DFT results

α-cristobalite SiO<sub>2</sub>(101) slab terminated by 4.9 single Si–OH groups per nm² of surface, etch step (*CH2)2(*O)SiF + H(g) → (*CH2)2SiF• + *OH (H• breaking the Si-O back bond, from the O side; CH2 in place of two of the site's O neighbours), 1.63 nm² cell by HSE06-D3(BJ)//r2SCAN+rVV10 (remark: not checked against measurements) -> adsorption energy ΔE<sub>ads</sub> of the unreacted species (more negative = more strongly bound) -0.05 eV, E(product) − E(separated reactants) 1.15 eV, energy of reaction from isolated reactants to product at the most favorable site sampled 0.87 eV